First-principles data

Task: estimate the PET-OMat-S (machine-learned potential) result for Fe₂Pt₃ [Fdd2, no. 43].
Answer: volume 14.6 Å³/atom

Task: estimate the HSE06 hybrid DFT result for the Cs₂PoAt₆(111) surface [Fm3̄m, no. 225] (13.8-Å-thick slab).
Answer: computed band gap 1.86 eV

Q: What does HSE06 hybrid DFT give for a (110) film of YZrZn₂ (around 7 Å in thickness, indices relative to the ordered structure's axes)?
A: The work function is 3.72 eV.

Task: estimate the HISS result for the MoPtPd(110) surface [Imm2, no. 44] (11.2-Å-thick slab) (remark: doubtful: it includes the strain energy of another functional's geometry).
Answer: surface energy 2.25 J/m2